We ran DD-PBE0 on HSE06 geometries on Co on the Ga site in α-GaN (charge +1, spin 5/2, about C3v symmetry, nucleus: Ga with 4 N at 1.94 to 1.96 Å, 5.2 Å from the atom with the most spin) and found that its C_Q(⁶⁹Ga) is 5.50 MHz and its net spin within the atom's Voronoi cell is -0.001 electrons.